Computed values

When B2Al3As5 [I-4m2] is calculated with rVV10, the mean atomic volume is 20 Å^3/atom.